First-principles data

Calculations on cubic TiRuRhSn in F-43m, No. 216 with r2SCAN yield a Ti 3d orbital occupancy per atom of 2.7, an occupied Ti 3d band centre relative to E_F of -2.93 eV, a Ru 4d orbital occupancy per atom of 7.6, an occupied Ru 4d band centre relative to E_F of -2.87 eV, a Rh 4d orbital occupancy per atom of 8.4 and an occupied Rh 4d band centre relative to E_F of -3.48 eV.

With r2SCAN, we obtain for monoclinic MnNi2Pd6 in C2/m, No. 12 a Mn 3d orbital occupancy per atom of 5.5, an occupied Mn 3d band centre relative to E_F of -2.80 eV, a Ni 3d orbital occupancy per atom of 8.7, an occupied Ni 3d band centre relative to E_F of -2.11 eV, a Pd 4d orbital occupancy per atom of 9.3 and an occupied Pd 4d band centre relative to E_F of -2.84 eV.

With r2SCAN, we obtain for tetragonal WFeNi14 in P4/mmm, No. 123 a W 5d orbital occupancy per atom of 5.1, an occupied W 5d band centre relative to E_F of -3.82 eV, a Fe 3d orbital occupancy per atom of 6.5, an occupied Fe 3d band centre relative to E_F of -3.79 eV, a Ni 3d orbital occupancy per atom of 8.8 and an occupied Ni 3d band centre relative to E_F of -2.30 eV.

Calculations on trigonal Ce2ONSe in P3m1, No. 156 with r2SCAN yield a Ce 5d orbital occupancy per atom of 1.5, an occupied Ce 5d band centre relative to E_F of -3.71 eV, a Ce 4f orbital occupancy per atom of 1.0, an occupied Ce 4f band centre relative to E_F of -1.28 eV, an O 2p orbital occupancy per atom of 4.6 and an occupied O 2p band centre relative to E_F of -4.63 eV.

Calculations on CoIrGaAl in F-43m with r2SCAN yield a Co 3d orbital occupancy per atom of 8.0, an occupied Co 3d band centre relative to E_F of -1.85 eV, an Ir 5d orbital occupancy per atom of 8.2, an occupied Ir 5d band centre relative to E_F of -3.44 eV, a Ga 4s orbital occupancy per atom of 1.0 and an occupied Ga 4s band centre relative to E_F of -8.29 eV.

Calculations on hexagonal HfNb6Sn6 in P6/mmm, No. 191 with r2SCAN yield a Sn 5p orbital occupancy per atom of 2.7 and an occupied Sn 5p band centre relative to E_F of -3.12 eV.

With r2SCAN+U+rVV10, we obtain for MnSnOCl2 in Cmcm an O 2p orbital occupancy per atom of 5.1, an oxygen 2p band centre (filled states only, valence band top at zero) of -2.98 eV, a Cl 3p orbital occupancy per atom of 5.5 and a chlorine 3p band centre (filled states only, valence band top at zero) of -3.57 eV.

With r2SCAN, we obtain for rhombohedral Sr3Rh7Cu2 in R-3m, No. 166 a Rh 4d orbital occupancy per atom of 8.5, an occupied Rh 4d band centre relative to E_F of -2.07 eV, a Cu 3d orbital occupancy per atom of 9.7 and an occupied Cu 3d band centre relative to E_F of -2.67 eV.

Calculations on triclinic C12H9BrN2 in P-1, No. 2 with r2SCAN+rVV10 yield a Br 4p orbital occupancy per atom of 5.7 and a bromine 4p band centre (filled states only, valence band top at zero) of -0.18 eV.

Calculations on orthorhombic EuLu2Se4 in Pnma, No. 62 with r2SCAN+rVV10 yield a Se 4p orbital occupancy per atom of 4.7 and a selenium 4p band centre (filled states only, valence band top at zero) of -3.64 eV.

Calculations on Mn2RhPt5 in Pbam with r2SCAN yield a Mn 3d orbital occupancy per atom of 5.5, an occupied Mn 3d band centre relative to E_F of -2.78 eV, a Rh 4d orbital occupancy per atom of 8.3, an occupied Rh 4d band centre relative to E_F of -2.46 eV, a Pt 5d orbital occupancy per atom of 9.0 and an occupied Pt 5d band centre relative to E_F of -3.54 eV.

Calculations on BaGeSi in P213 with r2SCAN yield a Ba 5p orbital occupancy per atom of 6.0, a barium 5p band centre (filled states only, valence band top at zero) of -14.05 eV, a Ge 4s orbital occupancy per atom of 1.5, a germanium 4s band centre (filled states only, valence band top at zero) of -8.92 eV, a Ge 4p orbital occupancy per atom of 3.3 and a germanium 4p band centre (filled states only, valence band top at zero) of -3.23 eV.

With r2SCAN, we obtain for trigonal BaCaIn2Sn2 in P-3m1, No. 164 a Sn 5s orbital occupancy per atom of 1.4, an occupied Sn 5s band centre relative to E_F of -7.56 eV, a Sn 5p orbital occupancy per atom of 3.2 and an occupied Sn 5p band centre relative to E_F of -2.40 eV.

Calculations on monoclinic Yb(CH3ON)2(HCO2)3 in C2, No. 5 with r2SCAN yield a N 2p orbital occupancy per atom of 4.1, a nitrogen 2p band centre (filled states only, valence band top at zero) of -5.33 eV, a H 1s orbital occupancy per atom of 0.7, a hydrogen 1s band centre (filled states only, valence band top at zero) of -6.13 eV, an Yb 5d orbital occupancy per atom of 1.1 and an ytterbium 5d band centre (filled states only, valence band top at zero) of -4.48 eV.

With r2SCAN+rVV10, we obtain for monoclinic KAgTiTe3 in P21/m, No. 11 a K 3p orbital occupancy per atom of 6.0, a potassium 3p band centre (filled states only, valence band top at zero) of -14.59 eV, an Ag 4d orbital occupancy per atom of 9.9, a silver 4d band centre (filled states only, valence band top at zero) of -4.88 eV, a Ti 3d orbital occupancy per atom of 2.7 and a titanium 3d band centre (filled states only, valence band top at zero) of -2.39 eV.

With r2SCAN, we obtain for hexagonal LiCo6Ge6 in P6/mmm, No. 191 a Co 3d orbital occupancy per atom of 8.0, an occupied Co 3d band centre relative to E_F of -1.68 eV, a Ge 4s orbital occupancy per atom of 1.4, an occupied Ge 4s band centre relative to E_F of -9.02 eV, a Ge 4p orbital occupancy per atom of 2.9 and an occupied Ge 4p band centre relative to E_F of -3.95 eV.

Calculations on tapiolite FeTa2O6 with r2SCAN+U yield a Fe 3d orbital occupancy per atom of 6.1, an iron 3d band centre (filled states only, valence band top at zero) of -3.31 eV, a Ta 5d orbital occupancy per atom of 2.3, a tantalum 5d band centre (filled states only, valence band top at zero) of -5.37 eV, an O 2p orbital occupancy per atom of 5.0 and an oxygen 2p band centre (filled states only, valence band top at zero) of -4.03 eV.

Calculations on La2Pt3AuZn4 in P-4m2 with r2SCAN yield a La 5d orbital occupancy per atom of 2.3, an occupied La 5d band centre relative to E_F of -2.82 eV, a La 4f orbital occupancy per atom of 0.2, an occupied La 4f band centre relative to E_F of -2.19 eV, a Pt 5d orbital occupancy per atom of 9.2 and an occupied Pt 5d band centre relative to E_F of -3.30 eV.

With r2SCAN+rVV10, we obtain for rhombohedral Ag3TeI in R3, No. 146 an Ag 4d orbital occupancy per atom of 9.9, a silver 4d band centre (filled states only, valence band top at zero) of -3.72 eV, a Te 5s orbital occupancy per atom of 1.8, a tellurium 5s band centre (filled states only, valence band top at zero) of -11.10 eV, a Te 5p orbital occupancy per atom of 4.7 and a tellurium 5p band centre (filled states only, valence band top at zero) of -2.39 eV.

With r2SCAN, we obtain for cubic ScRhIrIn in F-43m, No. 216 an In 5s orbital occupancy per atom of 1.1, an occupied In 5s band centre relative to E_F of -6.92 eV, an In 5p orbital occupancy per atom of 2.3 and an occupied In 5p band centre relative to E_F of -3.82 eV.

With r2SCAN, we obtain for hexagonal Sc2Rh3Si in P63/mmc, No. 194 a Sc 3d orbital occupancy per atom of 1.8, an occupied Sc 3d band centre relative to E_F of -2.26 eV, a Rh 4d orbital occupancy per atom of 8.4, an occupied Rh 4d band centre relative to E_F of -2.90 eV, a Si 3p orbital occupancy per atom of 2.8 and an occupied Si 3p band centre relative to E_F of -4.28 eV.

With r2SCAN+U, we obtain for triclinic Na4CuMo3O12 in P-1, No. 2 a Cu 3d orbital occupancy per atom of 9.1, a copper 3d band centre (filled states only, valence band top at zero) of -2.91 eV, a Mo 4d orbital occupancy per atom of 3.4, a molybdenum 4d band centre (filled states only, valence band top at zero) of -3.72 eV, an O 2p orbital occupancy per atom of 4.9 and an oxygen 2p band centre (filled states only, valence band top at zero) of -2.09 eV.

With r2SCAN, we obtain for trigonal LaIr2O6 in P-31m, No. 162 a La 5d orbital occupancy per atom of 1.0, a lanthanum 5d band centre (filled states only, valence band top at zero) of -4.46 eV, a La 4f orbital occupancy per atom of 0.2, a lanthanum 4f band centre (filled states only, valence band top at zero) of -3.02 eV, an Ir 5d orbital occupancy per atom of 6.5 and an iridium 5d band centre (filled states only, valence band top at zero) of -3.72 eV.

With r2SCAN, we obtain for orthorhombic Y3Pd4As4 in Immm, No. 71 an As 4p orbital occupancy per atom of 3.7 and an occupied As 4p band centre relative to E_F of -3.94 eV.